{"formula": "AlN:In (layered hexagonal, planarity enforced, 16.7% of cation sites, adjacent (0001) planes filled sequentially)", "case": "fully relaxed Al40In8N48 supercell", "xc": "r2SCAN+rVV10", "mean Bader charge of Al [e]": 2.51, "mean Bader charge of In [e]": 1.68, "mean Bader charge of N [e]": -2.38}